{"compound": "YAg3Zn", "space_group": "P21/m", "method": "r²SCAN", "states at the Fermi level per eV per atom of its element (Y 4d)": 0.82, "states at the Fermi level per eV per atom of its element (Ag 4d)": 0.030, "states at the Fermi level per eV per atom of its element (Zn 3d)": 0.005}
{"compound": "Y5Ir4Zn", "space_group": "P4/mmm, tetragonal", "method": "r²SCAN", "states at the Fermi level per eV per atom of its element (Y 4d)": 0.26, "states at the Fermi level per eV per atom of its element (Ir 5d)": 0.30, "states at the Fermi level per eV per atom of its element (Zn 3d)": 0.008}
{"compound": "ScAuGe", "space_group": "P-62m", "method": "r²SCAN", "states at the Fermi level per eV per atom of its element (Sc 3d)": 0.36, "states at the Fermi level per eV per atom of its element (Au 5d)": 0.026, "states at the Fermi level per eV per atom of its element (Ge 4s)": 0.002, "states at the Fermi level per eV per atom of its element (Ge 4p)": 0.074}
{"compound": "Ca5ScMg6", "space_group": "Immm, orthorhombic", "method": "r²SCAN", "states at the Fermi level per eV per atom of its element (Ca 3d)": 0.73, "states at the Fermi level per eV per atom of its element (Sc 3d)": 1.85}
{"compound": "BaPd2SnBi", "space_group": "P2_1/m, monoclinic", "method": "r2SCAN+rVV10", "states at the Fermi level per eV per atom of its element (Ba 5d)": 0.29, "states at the Fermi level per eV per atom of its element (Pd 4d)": 0.25, "states at the Fermi level per eV per atom of its element (Sn 5s)": 0.050, "states at the Fermi level per eV per atom of its element (Sn 5p)": 0.50, "states at the Fermi level per eV per atom of its element (Bi 6s)": 0.052, "states at the Fermi level per eV per atom of its element (Bi 6p)": 0.50}
{"compound": "La4SnBiSe2", "space_group": "P2/m, monoclinic", "method": "r2SCAN+rVV10", "states at the Fermi level per eV per atom of its element (La 5d)": 0.44, "states at the Fermi level per eV per atom of its element (La 4f)": 0.078, "states at the Fermi level per eV per atom of its element (Sn 5s)": 0.001, "states at the Fermi level per eV per atom of its element (Sn 5p)": 0.16, "states at the Fermi level per eV per atom of its element (Bi 6s)": 0.001, "states at the Fermi level per eV per atom of its element (Bi 6p)": 0.085}
{"compound": "CaPd6In", "space_group": "P-6m2, hexagonal", "method": "r²SCAN", "states at the Fermi level per eV per atom of its element (Ca 3d)": 0.16, "states at the Fermi level per eV per atom of its element (Pd 4d)": 0.68, "states at the Fermi level per eV per atom of its element (In 5s)": 0.10, "states at the Fermi level per eV per atom of its element (In 5p)": 0.26}
{"compound": "MgRh3(SO4)6", "space_group": "R3", "method": "r²SCAN", "states at the Fermi level per eV per atom of its element (Rh 4d)": 1.86, "states at the Fermi level per eV per atom of its element (S 3p)": 0.008, "states at the Fermi level per eV per atom of its element (O 2p)": 0.18}
{"compound": "LaAg6Ga2", "space_group": "P4/mmm, tetragonal", "method": "r²SCAN", "states at the Fermi level per eV per atom of its element (La 5d)": 0.91, "states at the Fermi level per eV per atom of its element (La 4f)": 0.089, "states at the Fermi level per eV per atom of its element (Ag 4d)": 0.054, "states at the Fermi level per eV per atom of its element (Ga 4s)": 0.054, "states at the Fermi level per eV per atom of its element (Ga 4p)": 0.55}
{"compound": "cesium tetrachlorochromate(II) (Cs2CrCl4)", "space_group": "I4/mmm, tetragonal", "method": "r2SCAN+U+rVV10", "states at the Fermi level per eV per atom of its element (Cr 3d)": 0.48, "states at the Fermi level per eV per atom of its element (Cl 3p)": 0.036}
{"compound": "Sr2PtAuGa4", "space_group": "Amm2, orthorhombic", "method": "r²SCAN", "states at the Fermi level per eV per atom of its element (Sr 4d)": 0.39, "states at the Fermi level per eV per atom of its element (Pt 5d)": 0.23, "states at the Fermi level per eV per atom of its element (Au 5d)": 0.089, "states at the Fermi level per eV per atom of its element (Ga 4s)": 0.051, "states at the Fermi level per eV per atom of its element (Ga 4p)": 0.40}
{"compound": "Mg2Ir2B", "space_group": "Cmmm", "method": "r²SCAN", "states at the Fermi level per eV per atom of its element (Ir 5d)": 0.17, "states at the Fermi level per eV per atom of its element (B 2p)": 0.097}
{"compound": "V3RuRh6", "space_group": "P2_1/m, monoclinic", "method": "r²SCAN", "states at the Fermi level per eV per atom of its element (V 3d)": 0.93, "states at the Fermi level per eV per atom of its element (Ru 4d)": 0.74, "states at the Fermi level per eV per atom of its element (Rh 4d)": 0.50}
{"compound": "RbCu2CrS4", "space_group": "Ama2, orthorhombic", "method": "r²SCAN", "states at the Fermi level per eV per atom of its element (Cu 3d)": 0.20, "states at the Fermi level per eV per atom of its element (Cr 3d)": 1.01, "states at the Fermi level per eV per atom of its element (S 3p)": 0.24}
{"compound": "La6Bi3SbSe2", "space_group": "C2/m, monoclinic", "method": "r2SCAN+rVV10", "states at the Fermi level per eV per atom of its element (La 5d)": 0.55, "states at the Fermi level per eV per atom of its element (La 4f)": 0.10, "states at the Fermi level per eV per atom of its element (Bi 6s)": 0.002, "states at the Fermi level per eV per atom of its element (Bi 6p)": 0.095, "states at the Fermi level per eV per atom of its element (Sb 5s)": 0.003, "states at the Fermi level per eV per atom of its element (Sb 5p)": 0.087}
{"compound": "HfFe2Pd9", "space_group": "P4/mmm, tetragonal", "method": "r²SCAN", "states at the Fermi level per eV per atom of its element (Hf 5d)": 0.29, "states at the Fermi level per eV per atom of its element (Fe 3d)": 0.31, "states at the Fermi level per eV per atom of its element (Pd 4d)": 0.30}